First-principles data

Task: estimate the r2SCAN+rVV10 with HSE06 band edges result for Fm-3m ThGe(100) on P42/mnm TiO2(100) (remark: this method failed a lab check: a barrier's change between two metals on one substrate).
Answer: electron barrier 0.469 eV and hole barrier 2.91 eV

Q: What does r2SCAN+rVV10 with HSE06 band edges give for Fm-3m Ag(100) on I-4 ZnAl2Te4(100) (remark: this method failed a lab check: a barrier's change between two metals on one substrate)?
A: The electron barrier is 1.07 eV and the hole barrier is 1.13 eV.